When an F atom (bonded to Hf of the surface) of reacted F2 (split into 2 × F (on Hf)) on monoclinic HfO2 (-111) surface after fluorination (18.3 × 10¹⁴ F atoms/cm²) (θ = 0.76 nm⁻²) is calculated with r2SCAN ΔSCF on r2SCAN+rVV10 geometries (remark: not checked against measurements; the surface is metastable, as it has a lower form; other products may be lower), the F 1s core-level shift with respect to F bound to another F in gaseous F2 is -4.32 eV, the initial-state term of ΔEB(F 1s) relative to F bonded to F in gaseous F2 is -1.63 eV and the ΔBE_final-state(F 1s) relative to F bonded to F in F2(g) is -2.69 eV.
When an F atom (in F5Mo; bonded to Mo, and to Al of the surface; one of 3 alike) of the adsorbed product of the step MoF6 → MoF5* + F* on clean α-Al2O3(0001) surface (θ = 0.73 nm⁻²) is calculated with r2SCAN ΔSCF on r2SCAN+rVV10 geometries (remark: not checked against measurements; the product may have lower forms; less sure, as electrons probably drifted into a level that the hole pulls down), the F 1s binding energy shift relative to F bonded to Mo in gas-phase MoF6 is -2.25 eV and the F 1s core-level shift minus its initial-state part, relative to F bonded to Mo in gas-phase MoF6 is -0.62 eV.
We ran RPBE ΔSCF on r2SCAN+rVV10 geometries on an F atom (in C4F5; bonded to C; F-C 1.37 Å; one of 4 alike) of reacted hexafluorobutadiene (split into F (on Ir) and C4F5 (on Ir and O)) on Ir(111), with a quarter layer of O in fcc hollows (2×2) (coverage 0.98 per nm²) (remark: not checked against measurements; other products may be lower) and found that its chemical shift ΔEb of the F 1s photoelectron line against C4F6 vapour (F on C, 1.35 Å from its non-hydrogen neighbour) once the substrate's work function before adsorption is added is -2.87 eV.
When an F atom (bonded to Si of the surface) of reacted WF6 (split into F5W (on O) and F (on Si)) on amorphous SiO2 surface at a coverage of 4.1 OH per nm² (θ = 0.69 nm⁻²) is calculated with r2SCAN ΔSCF on r2SCAN+rVV10 geometries (remark: not checked against measurements; one small patch, and a learned potential made the glass; the surface is metastable, as it has a lower form; other products may be lower), the F 1s binding energy shift relative to F bonded to W in gas-phase WF6 is -0.86 eV, the F 1s initial-state shift vs. W-bound F in WF6(g) is -0.84 eV and the F 1s core-level shift minus its initial-state part, relative to F bonded to W in gas-phase WF6 is -0.02 eV.